a collision-limit estimate on CCSD(T)//PBE0-D3(BJ) gives the gas-phase reaction BCl2(dmae) → BCl2 + dmae (dmae: 2-dimethylaminoethoxo) (remark: not checked against measurements) a log10 k∞ (s⁻¹), upper bound, 200 °C of -48.7, a log10 k∞ (s⁻¹), upper bound, 300 °C of -36.5 and a log10 k∞ (s⁻¹), upper bound, 400 °C of -27.9.

HSE06-D3(BJ)//r2SCAN+rVV10 gives the reaction N-H* + Ru(chd)(CO)3 → N-Ru(CO)3(chd·H)* (Ru(chd)(CO)3 = tricarbonyl(1,3-cyclohexadiene)ruthenium) on a-Si₃N₄ with an areal density of 4.3 per nm² for NH₂ and 4.3 per nm² for NH (lateral cell area: 1.16 nm²) (remark: r2SCAN+rVV10 missed its lab check on barriers; a lower path may exist; its edge-sharing tetrahedra may be unusually reactive; one patch of a glass that a learned potential made; the slab has a lower form) a ΔE‡ (from the adsorbed state) of 2.39 eV and an apparent activation energy relative to the separated reactants of 1.49 eV.

transition-state theory on r2SCAN+rVV10 predicts that the reaction O-H* + MoCl5 → O-MoCl4* + HCl at a full inhibitor layer of bis(dimethylamino)dimethylsilane (bound by SiMe2(NMe2)2 + H* → SiC4H12N* + C2H7N; 2.0 per nm²) on amorphous TiO2 with 4.1 OH per nm² (1.46 nm² cell, gas at 10 Pa) (remark: not checked against measurements; one patch of a glass that a learned potential made; the adsorbed precursor is ionized, so this holds only at about one per cell; with estimated vibrations) has an Arrhenius Ea of the reaction from the adsorbed state at 400 °C of 0.46 eV, a log10 of the attempt frequency for reaction from the adsorbed state in s⁻¹ at 400 °C of 12.6 and a log10[k(400 °C)/s⁻¹] for the adsorbed precursor state reacting of 9.1.

r2SCAN+rVV10 predicts that the reaction ZrCl4 → ZrCl3* + Cl* at a full inhibitor layer of butanethiol (bound by BuSH → C4H9S* + ½ H2; 5.6 per nm²), less one molecule per cell, on TiN (100), bare (lateral cell area: 1.78 nm²) (remark: an unconfirmed saddle; the inhibitors move aside, over an unknown barrier; the reference layer relaxed to a lower form) has a transition-state Bader charge of the reacting Zr atom of 2.17 e and a transition-state Bader charge of the reacting Cl atom of -0.64 e.

r2SCAN+rVV10 predicts that the reaction Si-O + HF → Si-F + H-O of one molecule with one Si-O bond in non-crystalline SiOₓ of composition x = 1.75 (Si₄₀O₇₀ cell) (at one 1.63 Å bond picked as typical, with the attacked Si bonded to 3 O and 1 Si, and the leaving O to 2 Si at an angle of 147° to the bond, with the molecule beside it, before it reacts) (remark: the glass is a bond-switching model) has an attacked-Si Bader charge of 2.40 e, a leaving O Bader charge of -1.64 e, a net Bader charge on the reacting molecule's F of -0.80 e and an AIM charge on the hydrogen atom being transferred of 0.76 e.

ωB97M-V//ωB97X-D3(BJ) predicts that the gas-phase dissociative electron attachment e⁻ + ZnEt2(thf) → ZnEt(thf)⁻ (as loosely held pieces) + C2H5 (thf: tetrahydrofuran) (remark: not checked against measurements) has a 0 K thermochemical limit for the reaction of 2.12 eV.

DFT-PBEsol gives Lu-doped, O-deficient tetragonal Hf₀.₅Zr₀.₅O₂ (P42/nmc) with Lu on 12.5% of cation sites and compensating vacancies on 3.12% of O sites (zero pressure, one Hf₁₄Zr₁₄Lu₄O₆₂ SQS) (remark: the same calculation in r2SCAN+rVV10 missed its lab check; the tetragonal cell is distorted, and is tetragonal only on average) a mean static relative permittivity at constant strain of 33.1, a lowest principal clamped static permittivity ε^S of 26.9, an intermediate principal static dielectric constant at constant strain of 34.2 and a highest principal component of the static clamped-strain permittivity of 38.2.

ωB97M-V/SMD//B3LYP-D4 with no outer waters gives the aqueous conversion of [Sr(C6H5O7)(H2O)5]⁻ (dodecahedral, singlet, ligand bound by 1 alcohol OH and 2 carboxyl O, protonated at coordinated alcohol O) to [Sr(C6H5O7)(H2O)6]⁻ (square antiprismatic, singlet, ligand bound by 2 carboxyl O, protonated at alcohol O) (balanced by liquid water; ligand, in any protonation state: citrate) (remark: not checked against measurements) a Gibbs energy change under standard-state conditions at 25 °C of 14.7 kJ/mol.

harmonic transition-state theory on r2SCAN+rVV10//rev-vdW-DF2 predicts that Si₂H₆* → SiH₃SiH₂* + H* on Si-precovered Ni/Si-terminated NiSi(111) (2.6 Si/nm²) (simulation cell of 1.16 nm² in the surface plane) (remark: the same calculation in rev-vdW-DF2 missed its lab check on clean surfaces' barriers) has a log10 of the forward rate constant in s⁻¹ at 200 °C of 9.3, a log10 of the forward rate constant in s⁻¹ at 300 °C of 9.7, a log10 of the forward rate constant in s⁻¹ at 400 °C of 9.9, a log10 kb (s⁻¹ per site, unit coverages) at 300 °C of 2.2 and a common logarithm of the reaction probability per molecule striking the surface from the gas at 300 °C of -2.4.

RPBE//rev-vdW-DF2 predicts that the reaction SiOCH(CH2N(CH3)2)(CH3)* → dmap* + Si* on Ni(111) (dmap: 1-dimethylamino-2-propoxide) (remark: not checked against measurements) has an energy of reaction with all species adsorbed separately of 0.80 eV.

dielectric-dependent range-separated hybrid r2SCAN predicts that Fe_Mo in free-standing monolayer 2H-MoSe₂ (remark: a charge is only barely stable) has a favoured charge state q for EF in the middle of the gap of 0.00 e, a most positive stable charge state of 1 e and a most negative stable charge state of -2 e.

HSE06 on r2SCAN geometries gives a Zn atom (bonded to 5 O; 2.70 Å from the defect) at interstitial H (charge +1; as a hydroxyl; nearest metals Ga at 2.4 Å, Zn at 2.5 Å, Zn at 2.7 Å, Zn at 2.8 Å and Ga at 2.9 Å) in glassy InGaZnO₄ (remark: such values missed their lab check; a learned potential made the glass; includes a lasting rearrangement of the glass) a ⁶⁷Zn C_Q of -18.3 MHz.

unimolecular rate theory on PBE0-D3(BJ) gives gaseous WOBr3 (10 Pa in N₂ carrier gas at 100 Pa) (remark: the same calculation in ωB97M-V missed its lab check on main-group rates; a ground state's spin is unsure) a log10 of an upper bound on the total one-step unimolecular decomposition rate in s⁻¹ at 100 °C of -26.2, a log10 of an upper bound on the total one-step unimolecular decomposition rate in s⁻¹ at 200 °C of -17.5, a log10 of an upper bound on the total one-step unimolecular decomposition rate in s⁻¹ at 300 °C of -12.0, a log10 of an upper bound on the total one-step unimolecular decomposition rate in s⁻¹ at 400 °C of -8.3 and a temperature at which the maximum estimate of the total one-step unimolecular dissociation rate reaches 0.01 s⁻¹ of 705 °C.

RPBE//r2SCAN+rVV10 predicts that the reaction CF3C2H4SH → C3H4F3S* + H* (by S-H scission) on clean Mo(110) (lateral cell area: 1.12 nm²) (remark: r2SCAN+rVV10 missed its lab check on barriers) has a ΔE‡ (from the adsorbed state) of 0.14 eV and an apparent activation energy relative to the separated reactants of -0.60 eV.

ωB97M-V//r2SCAN+rVV10 predicts that the reaction Zr* + 4 F* + 3 HCl(g) → Zr vacancy + ZrFCl3(g) + 3 HF(g) at a top Zr atom (originally bonded to 6 F) on β-ZrF4(100) (1.54 nm² cell) (remark: r2SCAN+rVV10 missed its lab check on which materials etch) has an energy change of the overall reaction per etched atom of 4.15 eV.

CCSD(T)//ωB97X-D3(BJ) predicts that the Cd⁺ + O⁻ ion-pair channel in gas-phase electron–CdO collisions (remark: not checked against measurements; the neutral has a lower form) has a 0 K thermochemical limit for the reaction of 8.19 eV.

rev-vdW-DF2 predicts that the elementary step HN(CH₃)₂* → N(CH₃)₂* + H* on Si-terminated MoSi₂(10-11) (hexagonal phase) (remark: not checked against measurements) has an energy of reaction with all species adsorbed separately of -0.26 eV.

r2SCAN+rVV10 gives AlMe3 adsorbed on 4H-SiC(0001), with one OH on each top Si atom (coverage 1.02 per nm², intact) (remark: not checked against measurements; an idealized termination; counts from the monomer, though the vapour can be largely dimers) an E_ads (negative for stable adsorption) of -0.83 eV.

rev-vdW-DF2//r2SCAN+rVV10 gives the reaction [C5H14NSi]* + MoO2Cl2 → Cl* + [C5H14NSi]MoO2Cl* at a full inhibitor layer of (dimethylamino)trimethylsilane (bound by SiMe3(NMe2) → SiC5H14N* + ½ H2; 2.0 per nm²), less one molecule per cell, on bare Co(0001) (1.47 nm² cell) (remark: not checked against measurements; other bonds change too) a reaction energy from the separated reactants to the adsorbed products of -2.53 eV.

HSE06 (relaxed in HSE06) predicts that fluorine incorporated in place of oxygen in an amorphous In-Zn-O network (In-to-Zn ratio of 2 to 1) (at an O site with original In–O bond lengths of 2.05, 2.11 and 2.13 Å) (remark: a learned potential made the glass; not checked against measurements; one site in one model) has an E_CBM - E(+/-) of -0.50 eV.

r2SCAN+rVV10 predicts that single Au atom on suspended pristine graphene, 6% biaxial tension applied (at the first-order saddle point of the penetration path) has a distance from the sheet's mid-plane of 0.04 Å, an electrons lost by Au according to Bader charge analysis of 0.59 e, a nearest-neighbour Au–C distance of 1.96 Å and an E_def of the sheet of 12.24 eV.

hybrid DFT (HSE06) gives Zn-substituted wurtzite GaN, 6.25% on cation sites, with 2.08% of N sites vacant to compensate (zero pressure, one Ga₄₅Zn₃N₄₇ SQS) (remark: not checked against measurements) a κ⊥ (static, perpendicular to c, fixed strain) of 9.34 and a κ33 (static, fixed strain) of 10.18.

HSE06 on r2SCAN geometries predicts that an O atom (bonded to 4 In at 2.13 to 2.21 Å) in amorphous In2O3 (defect-free, quenched sample 2) (remark: such values missed their lab check; a learned potential made the glass; the sign means little, as η is near 1) has a ¹⁷O C_Q of -2.24 MHz.

DFT (r2SCAN) gives B replacing Si in sinoite (Si₂N₂O) (charge -1, C1 symmetry, local vibrational mode: the 3rd highest of 3, in a phonon gap) (remark: its lab check passed, but had no case like this; may lie within the host's longitudinal optical band) a harmonic wavenumber of 788 cm^-1 and an ω_harm (defect B: ¹¹B → ¹⁰B) of 805 cm^-1.

DFT-PBEsol predicts that an isolated Ag adatom on Cu(100) (non-reacted adsorption configuration) (remark: the same calculation in r2SCAN+rVV10 missed its lab check) has an E_bind vs. free atom (> 0 if bound) of 2.76 eV.

DFT-PBEsol gives the band of the O-H stretch of hydrogen-bonded OH bonded to two Zr (3 modes per cell) on hydroxylated monoclinic ZrO2(-111), with 2.3 terminal OH, 2.3 bridging OH and 2.3 H2O per nm² (1.3 nm² cell) (remark: not checked against measurements) an infrared intensity per cell for polarization perpendicular to the surface of 50 km/mol.

r2SCAN-D4//ωB97X-D3(BJ) predicts that the gas-phase dissociative ionization e⁻ + InBr2I → InBr2⁺ + I + 2 e⁻ (remark: not checked against measurements) has a 0 K thermochemical limit for the reaction of 10.45 eV.

transition-state theory on ωB97M-V//r2SCAN+rVV10 gives the etch step (*O)2SiF2 + HF(g) + HF(g) → (*O)SiF3 + *OH + HF(g) (HF breaking the Si-O back bond, with a second HF as the proton's relay; once the site has reacted with 1 HF) on amorphous SiO₂ with an OH coverage of 4.1 nm⁻² (four-coordinate silicon site, initial bond distances 1.57 and 1.57 Å to fluorine, 1.61 and 1.61 Å to oxygen, 1.45 nm² cell) (remark: r2SCAN+rVV10 missed its lab check on barriers; one patch of a glass that a learned potential made; one site of one small amorphous model; the surface is metastable, as it has a lower form) a log10 of the kinetic constant in s⁻¹ for the adsorbed molecule passing over the barrier at 25 °C of -9.9, a log10 of the kinetic constant in s⁻¹ for the adsorbed molecule passing over the barrier at 250 °C of -0.7 and a log10 of the kinetic constant in s⁻¹ for the adsorbed molecule passing over the barrier at 600 °C of 4.1.

LAK on r2SCAN geometries gives a Zn atom (bonded to 4 O; 3.63 Å from the defect) at an O vacancy holding one H (charge +1; as H on metal; the missing O was bonded to 2 In, 1 Ga and 1 Zn; nearest metals Ga at 2.0 Å, In at 2.3 Å, In at 2.5 Å, Zn at 2.5 Å and In at 3.4 Å) in amorphous In-Ga-Zn oxide (In:Ga:Zn = 5:1:3) (remark: such values missed their lab check; a learned potential made the glass) a ⁶⁷Zn C_Q of 28.1 MHz.

HSE06 ΔSCF on r2SCAN+rVV10 geometries gives a surface O atom (bonded to H and Si, and to Zr of the adsorbate; level with the adsorbate-free surface's top heavy atom; one of 2 alike) beside intact adsorbed ZrCl4 on (2×1)-reconstructed Si(100) surface with one Si–OH and one Si–H per dimer, all Si–OH on the same side of the row (adsorbate coverage of 0.85 per nm²) (remark: its lab check passed, but had no case like this) a binding energy Eb of the oxygen 1s level with respect to the vacuum level of the surface without adsorbates (calibrated to one measured line) of 537.11 eV.

r2SCAN+rVV10 predicts that one HF molecule in P2O5-SiO2 glass with an atomic ratio Si:P of 8:1 (model composition Si₃₂P₄O₇₄) (TS at one cell's bottleneck, 6 Si/2 P/8 O ring, center 2.18 Å from nearest undisplaced glass atom, min. contact H–O 1.66 Å) (remark: the glass is a bond-switching model) has a sum of the net Bader charges of the molecule's atoms of -0.04 e, an internuclear distance of the molecule's bond of 0.951 Å, a maximum host-atom displacement of 0.52 Å and a distortion energy of the glass matrix of 0.25 eV.

DFT (r2SCAN) predicts that an O atom (bonded to 1 In, 1 Ga and 1 Zn; 2.55 Å from the defect) at an O vacancy (charge 0; the missing O was bonded to 1 In, 2 Ga and 1 Zn; nearest metals Ga at 1.5 Å, In at 1.9 Å, Zn at 2.0 Å, Ga at 2.4 Å and In at 3.2 Å) in amorphous mixed oxide of indium, gallium and zinc in the atomic proportions 2:1:3 (remark: such values missed their lab check; a learned potential made the glass; the sign means little, as η is near 1) has a ¹⁷O C_Q of 4.34 MHz and a quadrupole asymmetry parameter η of 0.97.